rev-vdW-DF2 run on adsorbate-free Mo(110) surface, ordered monolayer of the carboxylic acid C12H24O3 (R-COOH → RCOO* + ½ H2, R = 11-hydroxyundecyl), 4.09 molecules per nm², 2 per cell (remark: a carboxylate has bent over, and binds through its carbon too) finished: tail gauche bond count = 0 per cell, mean count of surface attachment bonds = 6 per molecule, mean bond length between adsorbate O and surface Mo = 2.18 Å, mean bond length between adsorbate C and surface Mo = 2.43 Å
rev-vdW-DF2 run on CH2C(C)O_ads on ruthenium (0001) finished: adsorbate net charge from Bader charge analysis = -0.98 e, work function shift on adsorption at 1 adsorbate per 1.02 nm² = -0.11 eV, highest harmonic vibrational frequency of the adsorbate = 3118 cm^-1